Calculated properties

We ran r2SCAN meta-GGA on IrNiPt2 (#160) and found that its DOS at E_F with SOC is 1.01 per eV per atom and its cohesion energy calculated with SO coupling is 5.32 eV atom⁻¹.

We ran r2SCAN meta-GGA on BaGePt2 (#59) and found that its DOS at E_F with SOC is 0.35 per eV per atom.

We ran r2SCAN meta-GGA on MnMo4Ta5 (#123) and found that its DOS at E_F with SOC is 0.51 per eV per atom.

We ran r²SCAN+U on BaMn2CmO5 (#123) and found that its DOS at E_F with SOC is 0.09 per eV per atom.